r²SCAN+rVV10 predicts that polar orthorhombic (Pca21) Hf0.5Zr0.5O2 with Sb on 12.5% of the cation sites and compensating vacancies on 3.12% of the O sites (stress-free, one quasi-random Hf14Zr14Sb4O62 cell, lowest unconstrained path found for polarization reversal in 32 formula units) (remark: not checked against measurements) has a switching barrier of 32.7 meV per formula unit.